{"compound": "wurtzite GaAs", "space_group": "P63mc", "experimental value": "GaAs (F-43m): Young's modulus 117 GPa; GaAs (phase not stated): shear modulus 46.6 GPa (isotropic average)", "method": "LDA", "Hill shear modulus [GPa]": 43.75, "VRH Young's modulus [GPa]": 110.1, "C11 [GPa]": 140.6, "C12 [GPa]": 50.91, "C13 [GPa]": 34.43, "C33 [GPa]": 163.7}
{"compound": "KAlSb", "space_group": "C2/m", "method": "PET-OMAD-S (machine-learned potential)", "Hill shear modulus [GPa]": 8.86, "VRH Young's modulus [GPa]": 23.62, "highest Γ-point phonon frequency of the simulation cell [1/cm]": 318.2, "ν_VRH": 0.333, "polycrystalline longitudinal elastic wave velocity v_l [km s⁻¹]": 3.309, "polycrystalline shear wave velocity [km s⁻¹]": 1.655}
{"compound": "silver indium selenide", "space_group": "R-3m", "method": "PET-OMat-S (machine-learned potential)", "Hill shear modulus [GPa]": 16.80, "VRH Young's modulus [GPa]": 46.13, "C11 [GPa]": 97.31, "C12 [GPa]": 43.94, "C13 [GPa]": 44.43, "C33 [GPa]": 84.07}
{"compound": "HfZrNi2Cu2Al2", "space_group": "P3m1", "system": "1 + 1 superlattice", "method": "PET-OMat-S (machine-learned potential)", "Hill shear modulus [GPa]": 63.74, "VRH Young's modulus [GPa]": 165.3, "highest Γ-point phonon frequency of the simulation cell [1/cm]": 330.8, "ν_VRH": 0.296, "polycrystalline longitudinal elastic wave velocity v_l [km s⁻¹]": 5.282, "polycrystalline shear wave velocity [km s⁻¹]": 2.841}